DFT results

Compound	System	Theory	Remark	Result
aqueous-phase Si–O bond scission in the SiO2 model cluster Si(OSiH3)2(OH)-OSiH3 by H2O with the assistance of H2PO4⁻	associative attack at 1 molar etchant, with 3 more water molecules included explicitly	ωB97M-V/SMD//B3LYP-D4	this method missed its lab check	Gibbs free energy of the reactant complex relative to the separated reactants at 25 °C 16.3 kJ mol⁻¹; ΔG‡(TS1) vs. separated reactants (Si–O formation, 25 °C) 58.8 kJ mol⁻¹; relative Gibbs energy of intermediate 1 (adduct, 25 °C, separated reactants = 0) 56.1 kJ mol⁻¹; G(TS2) − G(separated reactants) for H transfer at 25 °C 57.8 kJ mol⁻¹; relative free energy at 25 °C of the adduct formed as the second intermediate, with the sum of the isolated reactants set to zero 50.6 kJ mol⁻¹; relative free energy ΔG of the adduct INT3 at 25 °C with the separated reactants as reference 57.4 kJ mol⁻¹
water attack on Si(OH)F2-F with Si–F bond rupture in aqueous media	associative pathway in pure water, 3 extra explicit H2O	r2SCAN-D4/SMD//B3LYP-D4	this method missed its lab check	Gibbs free energy of the reactant complex relative to the separated reactants at 25 °C 3.6 kJ mol⁻¹; ΔG‡(TS1) vs. separated reactants (Si–O formation, 25 °C) 18.7 kJ mol⁻¹; relative Gibbs energy of intermediate 1 (adduct, 25 °C, separated reactants = 0) 0.2 kJ mol⁻¹; relative free energy at 25 °C of the adduct formed as the second intermediate, with the sum of the isolated reactants set to zero 0.5 kJ mol⁻¹; Gibbs free energy change from the isolated reactants to transition state 3 (silicon–fluorine bond scission) at 25 °C 24.9 kJ mol⁻¹; Gibbs free energy change from the separated reactants to the product complex at 25 °C 2.8 kJ mol⁻¹
SiGe oxide etching by aqueous HF plus H3O⁺ (cluster Ge(OH)2F-OSiH3, Ge-O bond broken)	associative route in 1 M pre-associated etchant with 3 extra explicit solvent waters	PBE0-D3(BJ)/SMD//B3LYP-D4	this method missed its lab check	Gibbs free energy of the reactant complex relative to the separated reactants at 25 °C 24.8 kJ mol⁻¹; relative Gibbs energy of intermediate 1 (adduct, 25 °C, separated reactants = 0) 19.6 kJ mol⁻¹; relative free energy at 25 °C of the adduct formed as the second intermediate, with the sum of the isolated reactants set to zero 3.1 kJ mol⁻¹; Gibbs free energy of TS3 (Ge–O bond formation with H transfer) relative to the separated reactants at 25 °C 40.0 kJ mol⁻¹; relative free energy ΔG of the adduct INT3 at 25 °C with the separated reactants as reference 8.5 kJ mol⁻¹; Gibbs free energy of the fourth transition state (2 H transfers) relative to the separated reactants at 25 °C 21.6 kJ mol⁻¹
cleavage of the Si–Br bond in the SiH2(SiH3)–Br cluster model of halogen-etched silicon by HF2⁻ in aqueous solution	associative attack at 1 molar etchant, with 3 more water molecules included explicitly	LC-ωPBE-D3(BJ)/SMD//B3LYP-D4	this method missed its lab check	Gibbs free energy of the reactant complex relative to the separated reactants at 25 °C 33.3 kJ mol⁻¹; free energy of the adduct intermediate relative to the isolated reactants at 25 °C -18.3 kJ mol⁻¹; Gibbs energy of the second transition state relative to the separated reactants (Si-O forms and Si-Br breaks, 25 °C) 3.4 kJ/mol; Gibbs free energy change from the separated reactants to the product complex at 25 °C -32.8 kJ mol⁻¹
the aqueous cleavage of the Si-F bond of Si(SiH3)3-F (a cluster model of silicon after a halogen's etch) by OH⁻	no further explicit waters, etchant at 1 mol/L, associative path	ωB97M-V/SMD//B3LYP-D4	this method missed its lab check; with so few waters the separated reactants lie too high, so the etchant seems too reactive	Gibbs free energy of the reactant complex relative to the separated reactants at 25 °C 19.2 kJ mol⁻¹; free energy of the adduct intermediate relative to the isolated reactants at 25 °C -75.5 kJ mol⁻¹; Gibbs energy at 25 °C of the second transition state, where the silicon–fluorine bond breaks, referenced to infinitely separated reactants -44.7 kJ mol⁻¹; Gibbs free energy change from the separated reactants to the product complex at 25 °C -65.0 kJ mol⁻¹
aqueous hydrolysis of the Si–O bond in the Zr silicate model cluster Si(OH)3-OZr(OH)3 with the assistance of H3PO4	associative attack at 1 molar etchant, with 3 more water molecules included explicitly	r2SCAN-D4/SMD//B3LYP-D4	this method missed its lab check; includes the metal's uptake of water; the metal may hold too few waters; forms with a further bridge, which can be much lower, were left out	Gibbs free energy of the reactant complex relative to the separated reactants at 25 °C -67.8 kJ mol⁻¹; ΔG‡(TS1) vs. separated reactants (Si–O formation, 25 °C) 10.9 kJ mol⁻¹; relative Gibbs energy of intermediate 1 (adduct, 25 °C, separated reactants = 0) 0.5 kJ mol⁻¹; relative free energy at 25 °C of the adduct formed as the second intermediate, with the sum of the isolated reactants set to zero 0.6 kJ mol⁻¹; Gibbs free energy change from the isolated reactants to transition state 3 (silicon–oxygen bond scission) at 25 °C 17.7 kJ mol⁻¹; Gibbs free energy change from the separated reactants to the product complex at 25 °C -70.9 kJ mol⁻¹
the aqueous cleavage of the Si-Br bond of SiH2(SiH3)-Br (a cluster model of silicon after a halogen's etch) by HF	3 further explicit waters, etchant at 1 mol/L, associative path	DLPNO-CCSD(T)/CBS//B3LYP-D4 plus ωB97M-V/SMD solvation	this method missed its lab check	Gibbs free energy of the reactant complex relative to the separated reactants at 25 °C 34.6 kJ mol⁻¹; free energy of the adduct intermediate relative to the isolated reactants at 25 °C 10.0 kJ mol⁻¹; Gibbs free energy change from the separated reactants to the product complex at 25 °C -8.1 kJ mol⁻¹
aqueous cleavage of the Si-N bond of Si(OPO(OH)2)(OH)2-NHSiH3 (a cluster model of nitride in phosphoric acid) by H3PO4	associative attack at 1 molar etchant, with 3 more water molecules included explicitly	LC-ωPBE-D3(BJ)/SMD//B3LYP-D4	this method missed its lab check	Gibbs free energy of the reactant complex relative to the separated reactants at 25 °C -7.8 kJ mol⁻¹; G_rel of the 1st TS (Si–O formation with 2-fold H transfer, 25 °C, separated reactants as reference) 3.2 kJ mol⁻¹; free energy of the adduct intermediate relative to the isolated reactants at 25 °C -37.0 kJ mol⁻¹; Gibbs energy at 25 °C of the second transition state, where the silicon–nitrogen bond breaks, referenced to infinitely separated reactants -2.5 kJ mol⁻¹; Gibbs free energy change from the separated reactants to the product complex at 25 °C -75.4 kJ mol⁻¹
GeH(GeH3)2-H oxidation at the Ge-H bond (Ge cluster model, oxidant: H2O2, solvent: water)	no further explicit waters, etchant at 1 mol/L, one-step oxidation	PBE0-D3(BJ)/SMD//B3LYP-D4	this method missed its lab check	Gibbs free energy of the reactant complex relative to the separated reactants at 25 °C 21.9 kJ mol⁻¹; Gibbs free energy change from the separated reactants to the product complex at 25 °C -338.3 kJ mol⁻¹
aqueous-phase rupture of the Ge–N linkage in Ge(OH)3-NH2, a molecular model of surface-oxidised germanium nitride, by HF together with H3O⁺	associative route in 1 M pre-associated etchant with 3 extra explicit solvent waters	ωB97M-V/SMD//B3LYP-D4	this method missed its lab check	Gibbs free energy of the reactant complex relative to the separated reactants at 25 °C -13.2 kJ mol⁻¹; free energy of the adduct intermediate relative to the isolated reactants at 25 °C -58.7 kJ mol⁻¹; Gibbs energy at 25 °C of the second transition state, where the germanium–nitrogen bond breaks, referenced to infinitely separated reactants -5.1 kJ mol⁻¹; Gibbs free energy change from the separated reactants to the product complex at 25 °C -71.1 kJ mol⁻¹
Si-O bond breaking by OH⁻(aq) in SiO2 modeled as a Si(OH)3-OSiH3 cluster	associative attack at 1 molar etchant, with 4 more water molecules included explicitly	r2SCAN-D4/SMD//B3LYP-D4	this method missed its lab check	Gibbs free energy of the reactant complex relative to the separated reactants at 25 °C -25.7 kJ mol⁻¹; G(TS1) − G(separated reactants) for Si–O bond formation with H transfer at 25 °C 37.9 kJ mol⁻¹; free energy of the adduct intermediate relative to the isolated reactants at 25 °C 4.9 kJ mol⁻¹; Gibbs energy at 25 °C of the second transition state, where the silicon–oxygen bond breaks, referenced to infinitely separated reactants 24.8 kJ mol⁻¹; Gibbs free energy change from the separated reactants to the product complex at 25 °C -27.7 kJ mol⁻¹
Si-Ge bond breaking by OH⁻(aq) in SiGe modeled as a Si(GeH3)(OH)2-GeH3 cluster	associative attack at 1 molar etchant, with 3 more water molecules included explicitly	ωB97M-V/C-PCM//B3LYP-D4	this method missed its lab check	Gibbs free energy of the reactant complex relative to the separated reactants at 25 °C -18.3 kJ mol⁻¹; ΔG‡(TS1) vs. separated reactants (Si–O formation, 25 °C) 26.1 kJ mol⁻¹; relative Gibbs energy of intermediate 1 (adduct, 25 °C, separated reactants = 0) -9.6 kJ mol⁻¹; Gibbs free energy of the second intermediate (bond cleaved, new group on the central atom) relative to the separated reactants at 25 °C -58.4 kJ mol⁻¹; Gibbs free energy of TS3 (H transfer) relative to the separated reactants at 25 °C -36.9 kJ mol⁻¹; Gibbs free energy change from the separated reactants to the product complex at 25 °C -111.1 kJ mol⁻¹